Simulation summary

We ran DFT-PBEsol on an atomically thin sheet of molybdenum diselenide (+0.5% biaxial strain in its plane) (remark: without LO-TO splitting) and found that its highest Γ-point phonon frequency is 354 1/cm.